| Compound | Space group | Method | Remark | ΔE_mix vs. F-43m Mn2RuSi and F-43m Mn2RuGe [meV per atom] |
|---|---|---|---|---|
| Mn8Ru4SiGe3 | P-43m | vdW-DF | doubtful: it includes the strain energy of another functional's geometry | 1.588 |